Task: estimate the r2SCAN + SOC result for Cr2RuC (R3m).
Answer: magnetocrystalline anisotropy K 0.076 MJ/m³ and magnetocrystalline anisotropy energy 0.010 meV per magnetic atom